{"compound": "amorphous-phase Ga2O3", "system": "O atom (bonded to 3 Ga at 1.85 to 1.93 Å), defect-free, quenched sample 2", "method": "LAK on r²SCAN geometries", "remark": "such values missed their lab check; a learned potential made the glass", "¹⁷O QCC (C_Q) [MHz]": 4.74}
{"compound": "amorphous In-Zn oxide (In:Zn = 1:2)", "system": "O atom (bonded to 1 In and 2 Zn at 1.90 to 2.04 Å), defect-free, quenched sample 2", "method": "r²SCAN", "remark": "such values missed their lab check; a learned potential made the glass; the sign means little, as η is near 1", "¹⁷O QCC (C_Q) [MHz]": 4.78, "electric field gradient asymmetry parameter": 0.97}
{"compound": "amorphous In-Ga-Zn oxide (In:Ga:Zn = 1:2:1)", "system": "O atom (bonded to 3 Ga; 3.39 Å from the defect) at interstitial H (charge -1; as H on metal; nearest metals In at 1.8 Å, In at 2.6 Å, In at 3.2 Å, In at 3.4 Å and Ga at 3.4 Å)", "method": "r²SCAN", "remark": "such values missed their lab check; a learned potential made the glass; usually not the lowest form at this charge", "¹⁷O QCC (C_Q) [MHz]": 5.89, "electric field gradient asymmetry parameter": 0.16}
{"compound": "a-InGaZnO4 at a low density of 5.53 g/cm³", "system": "O atom (bonded to 1 In and 2 Ga; 3.13 Å from the defect) at an O vacancy (charge +2; the missing O was bonded to 1 Ga and 2 Zn; nearest metals Zn at 2.3 Å, Ga at 2.3 Å, Ga at 3.0 Å, Zn at 3.2 Å and Ga at 3.8 Å)", "method": "r²SCAN", "remark": "such values missed their lab check; a learned potential made the glass; includes a lasting rearrangement of the glass", "¹⁷O QCC (C_Q) [MHz]": 5.01, "electric field gradient asymmetry parameter": 0.61}